crystal  space group  case  functional  remark  result
h-BN  -  N_B–C_B, at the measured lattice, charge -1, atom: N with 1 C at 1.28 Å and 1 B at 1.44 Å, 1.3 Å from the defect  r²SCAN ΔSCF  such values missed their lab check  N 1s binding energy shift with respect to the pristine bulk -2.25 eV; N 1s BE shift due to initial-state effects, relative to the perfect lattice -1.90 eV; screening contribution to the N 1s binding-energy shift with respect to the pristine crystal -0.35 eV
Si3N4/GaN (polar faces)  -  N atom (bonded to 1 N at 1.61 Å and 2 Si at 1.69 to 1.78 Å; 0.0 Å from the defect's centre; 3.6 Å into the amorphous Si3N4 from the interface at the Ga face (0001) of GaN) at an N dangling bond (backed by two Si) (charge +1; 3.6 Å into the amorphous Si3N4 from the interface at the Ga face (0001) of GaN) in a stack  PBEsol ΔSCF on HSE06 geometries  atoms' shifts narrowly missed their lab check; one small model of the interface; includes this model's interface dipole  N 1s core-level shift (CLS) from the mean binding energy inside the GaN in the absence of the defect 1.28 eV; N 1s initial-state shift with respect to the average binding energy in the interior of the GaN without the defect 0.95 eV; final-state contribution to the N 1s binding-energy shift relative to the mean line inside defect-free GaN 0.33 eV
ZB InP  -  V_P–N_P, charge -1, atom: N with 4 In at 2.22 to 2.28 Å, part of the defect  r²SCAN ΔSCF  such values missed their lab check; one k-point can split like atoms by about 0.3 eV  N 1s core-level binding energy shift relative to substitutional N on the P site in charge state 0 -0.50 eV; initial-state contribution to the N 1s core-level shift relative to substitutional N on the P site in charge state 0 -0.46 eV; N 1s XPS shift due to final-state effects (referenced to nitrogen substituting for phosphorus in the 0 charge state) -0.04 eV
SiO2 film on Si3N4  -  N atom (bonded to 3 Si at 1.73 to 1.85 Å; 2.6 Å from the defect's centre; 1.1 Å into the amorphous Si3N4 from the interface) at an O vacancy (charge 0; 0.4 Å into the amorphous SiO2 from the interface) in a stack  PBEsol ΔSCF on HSE06 geometries  atoms' shifts narrowly missed their lab check; one small model of the interface  ΔBE(N 1s) vs. the interior mean of defect-free amorphous Si3N4 0.55 eV; initial-state contribution to the N 1s core-level shift relative to the mean line position inside defect-free amorphous Si3N4 0.60 eV; core-hole screening part of the nitrogen 1s XPS peak shift from the mean position inside the defect-free amorphous Si3N4 layer -0.05 eV
bare NiSi(010), in the setting Pnma, whose b is the shortest axis  -  N atom (in C8H24N4Ta; bonded to 2 C and Ta, and to Si of the surface) of reacted Ta(NMe2)5 (split into C8H24N4Ta (on Ni and Si) and C2H6N (on Ni and Si)), coverage 0.44 per nm²  PBEsol ΔSCF on r²SCAN+rVV10 geometries  not checked against measurements; the thin slab distorts; the surface is metastable, as it has a lower form; other products may be lower  core-level N 1s binding-energy shift (relative to N bonded to 2 C and Ta in gaseous Ta(NMe2)5, a mean over 5 such atoms, after adding the adsorbate-free surface's work function) 1.52 eV
bare Mo(110)  -  N atom (bonded to 2 C and Mo, and to Mo of the surface; one of 2 alike) of intact adsorbed Mo(NtBu)2(NMe2)2, coverage 0.65 per nm²  PBEsol ΔSCF on r²SCAN+rVV10 geometries  not checked against measurements; at best metastable, as a reacted form is lower  core-level N 1s binding-energy shift (relative to N bonded to 2 C and Mo in gaseous Mo(NtBu)2(NMe2)2, after adding the adsorbate-free surface's work function) 0.23 eV
SiO2/GaN (polar faces)  -  N atom (bonded to 1 Si at 1.83 Å and 3 Ga at 1.93 to 1.96 Å; 3.1 Å from the defect's centre; 0.7 Å into the GaN from the interface at the N face (000-1) of GaN) at an N dangling bond (backed by three Ga) with O in place of the N (charge 0; 1.1 Å into the GaN from the interface at the N face (000-1) of GaN) in a stack  PBEsol ΔSCF on HSE06 geometries  atoms' shifts narrowly missed their lab check; one small model of the interface  N 1s core-level shift (CLS) referenced to the same atom in the defect-free cell 0.09 eV; N 1s core-level shift in the initial-state approximation, with respect to the same atom in the absence of the defect 0.10 eV; ΔEB^final(N 1s), screening term only, vs. the same atom without the defect -0.01 eV
hydroxyl-covered monoclinic HfO2(001) with a bridging OH density of 7.6 × 10¹⁴ cm⁻²  -  N atom (in C2H6HfN; bonded to 2 C and Hf) of the adsorbed product of the step O-H* + (O)2Hf(NMe2)2* → (O)3Hf(NMe2)* + HNMe2 (earlier: Hf(NMe2)4 binds at O-H and loses NMe2 as HNMe2, then the grafted group loses NMe2 as HNMe2 to another O-H), at a coverage of 0.95/nm²  HSE06 ΔSCF on r²SCAN+rVV10 geometries  not checked against measurements; the product may have lower forms  N 1s CLS vs. the N site with one Hf and 2 C as bonded neighbours in gas-phase TDMAHf -0.59 eV
p(2×2) asymmetric-dimer reconstruction of clean Ge(100)  -  N atom (bonded to 2 H and N, and to Ge of the surface) of intact adsorbed N2H4, at a coverage of 0.78/nm²  HSE06 ΔSCF on r²SCAN+rVV10 geometries  not checked against measurements  N 1s core-electron binding energy shift (ΔCEBE) relative to N bound to 2 H and N in an isolated N2H4 molecule 0.48 eV
corundum (Al2O3)  -  Y_Al–N_O, charge +1, atom: N with 1 O at 1.57 Å, 3 Al at 1.89 to 1.94 Å and 1 Y at 2.19 Å, part of the defect  r²SCAN ΔSCF  such values missed their lab check  N 1s core-level binding energy shift relative to substitutional N on the O site in charge state -1 4.70 eV; initial-state contribution to the N 1s core-level shift relative to substitutional N on the O site in charge state -1 4.92 eV; N 1s XPS shift due to final-state effects (referenced to nitrogen substituting for oxygen in the -1 charge state) -0.22 eV
(111) surface of TiN with a full NH overlayer where the next nitrogen layer would lie  -  N atom (bonded to N and 3 Ti of the surface) of adsorbed atomic N, at a coverage of 1.08/nm²  r²SCAN ΔSCF on r²SCAN+rVV10 geometries  not checked against measurements; an idealized termination; a bond of the surface opens  N 1s BE shift from N with 3 bonded H neighbors in NH3 vapor (WF of the adsorbate-free surface added) -5.61 eV; initial-state N 1s binding energy shift (vs. N bound to 3 H in gaseous NH3, work function of the adsorbate-free surface added) -0.45 eV; final-state (FS) term of the N 1s CLS (ref. N bound to 3 H in NH3 gas, adsorbate-free surface WF added) -5.16 eV
pseudomorphic Al0.25Ga0.75N on GaN(0001)  -  N atom (bonded to 4 Ga at 1.91 to 1.99 Å; 2.3 Å from the defect's centre; 3.6 Å into the GaN from the interface at the N face (000-1) of GaN) at interstitial H (charge -1; 2.3 Å into the GaN from the interface at the N face (000-1) of GaN) in a stack  HSE06 ΔSCF  atoms' shifts narrowly missed their lab check; one small model of the interface; the alloy is an ordered stand-in  N 1s core-level shift (CLS) from the mean binding energy inside the GaN in the absence of the defect -0.62 eV
cubic Sc2O3  Ia-3  N on O's site next to interstitial H, charge 0, atom: N with 1 H at 1.03 Å, 4 Sc at 2.14 to 2.21 Å and 1 O at 2.76 Å, part of the defect  HSE06 ΔSCF on r²SCAN geometries  such values missed their lab check  N 1s core-level binding energy shift relative to substitutional N on the O site in charge state -1 1.86 eV
Si0.5Ge0.5(100) with OH and H coadsorbed at the Si and Ge sites, respectively, of every dimer, on alternate sides of the row  -  N atom (in C8H25N4Zr; bonded to 2 C and Zr; one of 3 alike) of reacted Zr(NMe2)4 (turned into C8H25N4Zr (with H from the slab, on O)), at a coverage of 0.82/nm²  PBEsol ΔSCF on r²SCAN+rVV10 geometries  not checked against measurements; one random arrangement of the alloy; other products may be lower  N 1s BE shift vs. N bonded to 2 C and Zr in TDMAZ vapor -0.77 eV
H-terminated Si(100)-(2×1) (one H per dimer atom)  -  N atom (in C6H18N3V; bonded to 2 C and V; one of 3 alike) of the adsorbed product of the step Si-H* + V(NMe2)4 → Si-V(NMe2)3* + HNMe2, at a coverage of 0.85/nm²  HSE06 ΔSCF on r²SCAN+rVV10 geometries  not checked against measurements; the product may have lower forms  N 1s CLS relative to N coordinated to 3 H in an isolated NH3 molecule -2.89 eV
Si3N4/Al0.25Ga0.75N (polar faces)  -  N atom (bonded to 2 Si at 1.73 to 1.74 Å and 1 Ga at 1.88 Å; 0.0 Å from the defect's centre; 1.1 Å into the amorphous Si3N4 from the interface at the metal face (0001) of Al0.25Ga0.75N) at an N dangling bond (backed by two Si and one Ga) (charge -1; 1.1 Å into the amorphous Si3N4 from the interface at the metal face (0001) of Al0.25Ga0.75N) in a stack  HSE06 ΔSCF  atoms' shifts narrowly missed their lab check; one small model of the interface  N 1s core-level shift (CLS) referenced to the same atom in the defect-free cell -2.33 eV
bare hexagonal La2O3(0001)  -  N atom (bonded to 2 C and Hf, and to La of the surface; one of 3 alike) of intact adsorbed Hf(NMe2)4, coverage 0.83 per nm²  r²SCAN ΔSCF on r²SCAN+rVV10 geometries  not checked against measurements; a little less sure, as it converged slowly  N 1s CLS vs. the N site with one Hf and 2 C as bonded neighbours in gas-phase TDMAHf -0.55 eV; final-state (FS) term of the N 1s CLS vs. N coordinated by 2 C and Hf in a free TDMAH molecule -1.01 eV
4H-SiC  No. 186  N_i–N_i, 4H polytype, charge -2, on the C site with 4 Si at 1.88 to 1.90 Å, atom: N with 1 C at 1.44 Å and 2 Si at 1.67 to 1.75 Å, part of the defect  HSE06 ΔSCF on r²SCAN geometries  such values missed their lab check  N 1s core-level binding energy shift relative to substitutional N on the C site in charge state +1 -3.51 eV
O(2×2)/Ru(0001) surface with hcp-site O at 1/4 ML coverage  -  N atom (bonded to 2 C and Si) of intact adsorbed SiH3(NEt2), at a coverage of 0.99/nm²  PBEsol ΔSCF on r²SCAN+rVV10 geometries  not checked against measurements; at best metastable, as a reacted form is lower; the hole is probably overscreened in this small cell  core-level N 1s binding-energy shift (relative to N bonded to 2 C and Si in gaseous SiH3(NEt2), after adding the adsorbate-free surface's work function) -0.57 eV
wurtzite GaN  P63mc  Cd on Ga's site next to a vacancy of N, charge +2, atom: N with 3 Ga at 1.89 to 1.93 Å and 1 Cd at 2.14 Å, 2.1 Å from the defect  HSE06 ΔSCF on r²SCAN geometries  such values missed their lab check  N 1s binding energy shift with respect to the pristine bulk 0.21 eV
(0001) face of beta-Si3N4 bearing 6.0 OH and 6.0 NH species per square nanometre  -  N atom (in C12H33N4Zr; bonded to H, 2 C and Zr; donating an H bond to O) of reacted Zr(NEtMe)4 (turned into C12H33N4Zr (with H from the slab, on O)), at a coverage of 0.67/nm²  r²SCAN ΔSCF on r²SCAN+rVV10 geometries  not checked against measurements; the surface is metastable, as it has a lower form; other products may be lower  N 1s core-level shift with respect to N bound to 2 C and Zr in gaseous Zr(NEtMe)4 2.81 eV; initial-state part of the N 1s shift (relative to N bonded to 2 C and Zr in gaseous Zr(NEtMe)4) 3.00 eV; final-state (screening) part of the N 1s shift (relative to N bonded to 2 C and Zr in gaseous Zr(NEtMe)4) -0.19 eV
SiO2/Al0.25Ga0.75N (polar faces)  -  N atom (bonded to 1 Al at 1.79 Å and 2 Ga at 1.84 to 1.85 Å; 0.0 Å from the defect's centre; 1.0 Å into the Al0.25Ga0.75N from the interface at the N face (000-1) of Al0.25Ga0.75N) at an N dangling bond (backed by two Ga and one Al) (charge -1; 1.0 Å into the Al0.25Ga0.75N from the interface at the N face (000-1) of Al0.25Ga0.75N) in a stack  r²SCAN ΔSCF on HSE06 geometries  atoms' shifts narrowly missed their lab check; one small model of the interface  N 1s core-level shift (CLS) from the mean binding energy inside the Al0.25Ga0.75N in the absence of the defect -1.90 eV
bare cubic TaN(100), distorted  -  N atom (bonded to 2 C and Hf, and to Ta of the surface; N-C 1.47 to 1.49 Å, N-Hf 2.28 Å, N-surface Ta 2.32 Å; one of 2 alike) of intact adsorbed Hf(NEtMe)4, coverage 0.65 per nm²  PBEsol ΔSCF on r²SCAN+rVV10 geometries  not checked against measurements; the thin slab distorts; the surface is metastable, as it has a lower form; the slab is probably too thin, so it may be 0.4 eV off; the hole is probably overscreened in this small cell  core-level N 1s binding-energy shift (relative to N bonded to 2 C and Hf in gaseous Hf(NEtMe)4, after adding the adsorbate-free surface's work function) -0.22 eV
amorphous InGaZnO4 with 6.9 OH per nm²  -  N atom (in C6H18N3Ta; bonded to 2 C and Ta; N-C 1.46 Å, N-Ta 1.94 Å) of the adsorbed product of the step O-H* + O-Ta(NMe2)4* → (O)2Ta(NMe2)3* + HNMe2 (earlier: Ta(NMe2)5 binds at O-H and loses NMe2 as HNMe2), coverage 0.86 per nm²  HSE06 ΔSCF on r²SCAN+rVV10 geometries  not checked against measurements; one small patch, and a learned potential made the glass; the surface is metastable, as it has a lower form; the product may have lower forms  shift of the N 1s binding energy relative to N bonded to 2 C and Ta in gaseous Ta(NMe2)5, mean over 5 alike atoms 1.11 eV
clean Al(111)  -  N atom (in C6H18N3Sn; bonded to 2 C and Sn) of reacted Sn(NMe2)4 (split into C6H18N3Sn (on Al) and C2H6N (on Al)), at a coverage of 0.91/nm²  r²SCAN ΔSCF on r²SCAN+rVV10 geometries  not checked against measurements; other products may be lower; the hole is probably overscreened in this small cell; a charge-transfer final state, so the main line may lie higher  vacuum-referenced N 1s binding-energy shift (using the adsorbate-free surface work function) relative to N bonded to 2 C and Sn in gaseous Sn(NMe2)4 -1.59 eV; final-state (screening) part of the N 1s shift (relative to N bonded to 2 C and Sn in gaseous Sn(NMe2)4, after adding the adsorbate-free surface's work function) -1.90 eV
orthorhombic Hf0.5Zr0.5O2 between TiN(111) electrodes with 5.6 more O per nm²  -  N atom (bonded to 6 Ti at 2.15 to 2.17 Å; 3.0 Å from the defect's centre; 3.5 Å into the electrode from the electrode's outer plane that the polarization points away from) at O on N's site (3.5 Å into the electrode from the electrode's outer plane that the polarization points towards) in a stack  LAK ΔSCF on r²SCAN geometries  atoms' shifts narrowly missed their lab check; one small model of the interface; the oxide has a head-to-head domain wall  N 1s core-level shift (CLS) referenced to the same atom in the defect-free cell 0.06 eV
Si3N4 layer on the (111) surface of silicon  -  N atom (bonded to 1 H at 1.04 Å and 3 Si at 1.79 to 1.90 Å; 5.2 Å from the defect's centre; 1.6 Å into the amorphous Si3N4 from the interface) at an N vacancy (charge +1; 1.2 Å into the amorphous Si3N4 from the interface) in a stack  r²SCAN ΔSCF on HSE06 geometries  atoms' shifts narrowly missed their lab check; one small model of the interface; atoms move off their sites  ΔBE(N 1s) vs. the interior mean of defect-free amorphous Si3N4 2.13 eV
α-cristobalite SiO2(101) with 4.9 F per nm²  -  N atom (in C6H18N3Zr; bonded to 2 C and Zr; one of 2 alike) of reacted Zr(NMe2)4 (split into C6H18FN3Zr (with F from the slab, on O and Si) and C2H6N (on Si)), coverage 0.61 per nm²  PBEsol ΔSCF on r²SCAN+rVV10 geometries  not checked against measurements; other products may be lower  N 1s BE shift vs. N bonded to 2 C and Zr in TDMAZ vapor 1.25 eV
Al2O3 on GaN(0001)  -  N atom (bonded to 1 H at 1.01 Å and 3 Ga at 1.94 to 2.02 Å; bonded to the added H; 1.5 Å into the GaN from the interface at the Ga face (0001) of GaN) at interstitial H (charge +1; 1.3 Å into the GaN from the interface at the Ga face (0001) of GaN) in a stack  HSE06 ΔSCF  atoms' shifts narrowly missed their lab check; one small model of the interface; the glass has partly ordered  N 1s core-level shift (CLS) from the mean binding energy inside the GaN in the absence of the defect 1.35 eV
hydroxyl-terminated wurtzite ZnO(0001) with bridging OH at a surface density of 5.6 nm⁻²  -  N atom (bonded to 2 C and Hf, and to Zn of the surface; one of 2 alike) of intact adsorbed Hf(NMe2)4, at a coverage of 0.92/nm²  r²SCAN ΔSCF on r²SCAN+rVV10 geometries  not checked against measurements; the slab has an unscreened polarization field; a bond of the surface opens  N 1s CLS vs. the N site with one Hf and 2 C as bonded neighbours in gas-phase TDMAHf -1.70 eV; initial-state N 1s CLS vs N bonded to 2 C and Hf in Hf(NMe2)4(g) -0.51 eV; final-state (FS) term of the N 1s CLS vs. N coordinated by 2 C and Hf in a free TDMAH molecule -1.19 eV
hydroxyl-covered anatase TiO2(001) with a terminal OH density of 4.7 × 10¹⁴ cm⁻²  -  N atom (in C4H13N2Si; bonded to 2 C and Si) of the adsorbed product of the step O-H* + SiH(NMe2)3 → O-SiH(NMe2)2* + HNMe2, at a coverage of 0.78/nm²  HSE06 ΔSCF on r²SCAN+rVV10 geometries  not checked against measurements; the real surface's full reconstruction is left out; the product may have lower forms  shift in nitrogen 1s binding energy from that of nitrogen bonded to 2 C and Si in tris(dimethylamino)silane vapour 0.15 eV
clean W(110)  -  N atom (bonded to 2 C and Ta; one of 2 alike) of intact adsorbed Ta(NMe2)5, at a coverage of 0.88/nm²  PBEsol ΔSCF on r²SCAN+rVV10 geometries  not checked against measurements; partly dissociated, with a bond stretched by over 18%; at best metastable, as a reacted form is lower; the hole is probably overscreened in this small cell; a charge-transfer final state, so the main line may lie higher  core-level N 1s binding-energy shift (relative to N bonded to 2 C and Ta in gaseous Ta(NMe2)5, a mean over 5 such atoms, after adding the adsorbate-free surface's work function) 0.06 eV